Simulation summary

[MACE-MPA-0 (machine-learned potential)] rhombohedral Cu6MnO8 (R-3m, #166): lowest optical phonon frequency at Γ (imaginary shown as negative) = -136.4 cm^-1
[GGA-PBEsol] rhombohedral Ba2ClF3 (R3m, #160): lowest optical phonon frequency at Γ (imaginary shown as negative) = 49.23 cm^-1, ε_∞ (isotropic average) = 2.517, directionally averaged long-wavelength refractive index = 1.587, double refraction (n_e − n_o) = -0.006
[MACE-MPA-0 (machine-learned potential)] orthorhombic KLaO6Zr2 (Amm2, #38): lowest optical phonon frequency at Γ (imaginary shown as negative) = -34.89 cm^-1
[r²SCAN] tetragonal KMgP (P4/nmm, #129): lowest optical phonon frequency at Γ (imaginary shown as negative) = 108.5 cm^-1
[GGA-PBE] HfSTe, nanosheet, both in-plane lattice constants changed by +1%: lowest optical phonon frequency at Γ (imaginary shown as negative) = 84.53 cm^-1
[GGA-PBE] orthorhombic InN3Y2 (Immm, #71): lowest optical phonon frequency at Γ (imaginary shown as negative) = 99.49 cm^-1
[r²SCAN] tetragonal GeO8Zr3 (I4/mmm, #139): lowest optical phonon frequency at Γ (imaginary shown as negative) = -539.9 cm^-1
[MACE-MPA-0 (machine-learned potential)] hexagonal Co6Ge6Nb (P6/mmm, #191): lowest optical phonon frequency at Γ (imaginary shown as negative) = -38.90 cm^-1
[MACE-MPA-0 (machine-learned potential)] orthorhombic Fe2MnNi7Pt2 (Pmmm, #47): lowest optical phonon frequency at Γ (imaginary shown as negative) = 81.42 cm^-1
[r2SCAN+D3(BJ)] CdI2-type I2Mg: lowest optical phonon frequency at Γ (imaginary shown as negative) = 66.94 cm^-1
[GGA-PBE] tetragonal ordered In0.75Ga0.25P (P-4m2, #115): lowest optical phonon frequency at Γ (imaginary shown as negative) = 59.68 cm^-1
[GGA-PBEsol] δ′-NbN (P63/mmc), +3% biaxial strain in the (0001) plane, other dimensions held: lowest optical phonon frequency at Γ (imaginary shown as negative) = 141.8 cm^-1